First-principles data

Within PBEsol on r2SCAN+rVV10 geometries, a free-standing (-111) slab of monoclinic (P21/c) HfO$_2$ with 6 cation layers (bare, doped with 2 Sm for Hf and 1 O vacancy per 44 Å² cell, dopants in the outermost cation layer) (remark: not checked against measurements) is found to have a solution energy (taking up bixbyite Sm2O3 and giving off monoclinic HfO2) of -0.458 eV per Sm and a dopant-induced shift in the vacuum-level step ΔE$_{vac}$ (dopant side minus far side) of -1.25 eV.